Simulation summary

crystal  symmetry  method  energy separation between the spin-up and spin-down conduction band minima [eV]
CoPtF6  R-3  GW (G₀W₀@r2SCAN)  0.07